When GaIn2As2Sb (I-4m2, no. 119) is calculated with PBEsol, the formation energy per atom is -0.1 eV per atom. We ran PBEsol on YGa2N3 (I-4m2, no. 119) and found that its formation energy per atom is -0.8 eV per atom. We ran MACE-MPA-0 (machine-learned potential) on W2Ti (P-3m1, no. 164) and found that its formation energy per atom is -0.1 eV per atom. We ran WC on Ti2HfC3 (P-3m1, no. 164) and found that its formation energy per atom is -0.9 eV per atom. When Ga3Ag2 (P-3m1, no. 164) is calculated with PBEsol, the formation energy per atom is 0.0 eV per atom. We ran PBEsol on Al2GaP3 (I-4m2, no. 119) and found that its formation energy per atom is -0.5 eV per atom. Experimentally, CaH2 (orthorhombic, Pnma) has a formation enthalpy of -181.5 kJ/mol. When CaH2 (Fm-3m) is calculated with PBE+D3, the formation energy per atom is -0.5 eV per atom. We ran WC on IrMoWTa (F-43m, no. 216) (remark: doubtful: it includes the strain energy of another functional's geometry) and found that its formation energy per atom is -0.1 eV per atom. When In3Rh (Pm-3m, no. 221) is calculated with r2SCAN, the formation energy per atom is 0.0 eV per atom. We ran PET-OMat-S (machine-learned potential) on D022 HfAl3 (I4/mmm) and found that its formation energy per atom is -0.4 eV per atom. When Mo2CoNi (Pmmm) is calculated with r2SCAN, the formation energy per atom is 0.1 eV per atom. When VTa3C2 (P3m1, no. 156) is calculated with r2SCAN, the formation energy per atom is -0.7 eV per atom.